Simulation summary

* MgGeN2 [R3m]: PET-OMat-S (machine-learned potential) K0 125 GPa
* double perovskite cesium sodium scandium chloride [Fm-3m]: vdW-DF2 K0 25 GPa
* wurtzite ZnSe [P63mc]: PBE+D3(BJ) K0 63 GPa; vs lab value: ZnSe (zincblende, F-43m): bulk modulus 62.4 GPa
* CdSnN2 [P3m1]: SevenNet-l3i5 (machine-learned potential) K0 110 GPa